Computed values

r²SCANh gives AgScSe2 (P3m1, #156) a ΔHf of -1.32 eV per atom.

DD-r²SCANH with spin-orbit coupling predicts that BiGaO3 (Pcca, #54) has a computed band-gap energy of 3.59 eV.

HSE06 predicts that MgZn4Te5 (P3m1, #156) has a BTE-calculated a-axis lattice thermal conductivity κL at T = 300 K at the HSE06 level of 11.60 W/(m K), a κph,b (300 K, HSE06 BTE) of 11.60 W/(m K), a lattice thermal cond. κ_latt ∥ c (T = 300 K, HSE06, Boltzmann eq.) of 7.40 W/(m K), a cutoff MFP giving half of the total lattice thermal conductivity at 300 K by the BTE with the HSE06 hybrid functional of 246.0 nm, a κL,avg (300 K, isotopically pure, BTE, HSE06) of 10.56 W/(m K) and a fraction of the scattering of heat-carrying phonons arising from four-phonon (4ph) processes in an HSE06 Boltzmann transport calculation at 300 K of 16.0 %.

Boltzmann transport at a constant relaxation time (r²SCAN's bands fitted to HSE06's, with spin-orbit coupling) gives B20 ruthenium monosilicide a thermoelectric power for 10²¹ electrons/cm³ at 600 K assuming a constant relaxation time of -235 uV/K, a m*_cond (p = 10²¹ cm⁻³, T = 600 K) of 1.60 m₀, a thermoelectric power for 10²¹ holes/cm³ at 600 K assuming a constant relaxation time of 153.2 uV/K, an n-type power factor anisotropy at 600 K (best-axis peak over worst-axis value at the same doping) of 1.0, a p-type PF_best/PF_worst at 600 K and the optimal doping for the best axis of 1.0 and a complexity factor Nv*K* for n-type doping of 10²¹ carriers/cm³ at 600 K of 6.9.

r2SCAN gives Cu3Ru4O12 (Im-3, #204) a 1/α at 30.4 nm (TDDFT) of 12.1 nm, a 1/α at 58.4 nm (TDDFT) of 6.2 nm, a 30.4 nm reflectivity calculated with time-dependent DFT of 1.64 % and a 58.4 nm reflectivity calculated with time-dependent DFT of 12.3 %.

Boltzmann equation in r²SCAN, with O's mass set to 79 gives Zn3BeO4 (I-42m, #121) (temperature: 300, mass of: O, mass: 79.0) a relative coherence contribution to the lattice thermal conductivity at 300 K (BTE, r2SCAN, one element's mass changed) of 0.88 %, a four-phonon scattering fraction for heat-carrying modes at 300 K from the Boltzmann transport equation with r2SCAN and an altered atomic mass for one element of 9.5 %, a Λ50 at 300 K (phonon BTE, r2SCAN, mass of one element changed) of 78.5 nm, a lattice thermal conductivity along the a axis at 300 K from the Boltzmann transport equation in r2SCAN with the atomic mass of one element changed of 23.00 W/(m K), a b-direction κph at 300 K from the Peierls–Boltzmann equation at the r²SCAN level, with one element assigned a different atomic mass of 23.00 W/(m K) and a r²SCAN Boltzmann transport lattice thermal conductivity κ_lat along c at 300 K with an artificial mass for one element of 20.21 W/(m K).

Boltzmann equation in r²SCAN+rVV10 predicts that Ag2In2Te3Se (C2, #5) has a wave-like tunneling fraction of the lattice thermal conductivity at 300 K from the Boltzmann transport equation with r2SCAN of 8.73 %, a lattice thermal conductivity anisotropy ratio κ_max/κ_min at 300 K (BTE, r2SCAN) of 1.09, a κ_lat along the lowest-conductivity axis (T = 300 K, BTE, r²SCAN) of 1.05 W/(m K), a ⟨Γ/ω⟩ (phonon BTE, r2SCAN, 300 K) of 6.01 % and an orientation-averaged phonon thermal conductivity at 300 K from r²SCAN Boltzmann transport calculations of 1.08 W/(m K).

strained cells' levels (r²SCAN, without spin-orbit coupling) gives chalcopyrite copper gallium disulfide (I-42d, #122) (temperature: 600, bands: hse06, carriers: electrons, doping: 19) an electron deformation potential of 7.3 eV.

r²SCANh predicts that Ca2TiO4 (P4_122, #91) has a clamped-ion dielectric permittivity ε(∞) of 3.72, a lowest optical phonon frequency at Γ of 92 cm-1 and a highest zone-centre phonon wavenumber with the longitudinal-optical (LO) correction of 712 cm-1.

HSE06 predicts that Ge(TeO3)2 (P2_1/c, #14) (temperature: 300) has a largest principal value of the lattice thermal conductivity tensor at 300 K (HSE06, phonon BTE) of 10.74 W/(m K), a κL,avg (300 K, isotopically pure, BTE, HSE06) of 7.07 W/(m K), a fraction of the scattering of heat-carrying phonons arising from four-phonon (4ph) processes in an HSE06 Boltzmann transport calculation at 300 K of 7.8 %, a cutoff MFP giving half of the total lattice thermal conductivity at 300 K by the BTE with the HSE06 hybrid functional of 55.9 nm, a BTE-calculated a-axis lattice thermal conductivity κL at T = 300 K at the HSE06 level of 10.69 W/(m K) and a κph,b (300 K, HSE06 BTE) of 4.31 W/(m K).

r²SCAN+rVV10 predicts that TiAs (P63/mmc) has a K0 of 131 GPa.

r2SCAN gives Ca2Rh3In (R-3m, #166) a spin polarization of the current (negative for minority spin) of 0.00 %, a lowest plasma frequency ωp along any direction of 3.62 eV, a maximum plasma frequency over all directions of 4.24 eV, a ρ0λ of 16.3 10⁻¹⁶ Ω m², a ρλ figure of merit along the optimum axis of 15.1 10⁻¹⁶ Ω m² and a product of bulk resistivity and mean free path along the least favourable axis of 16.9 10⁻¹⁶ Ω m².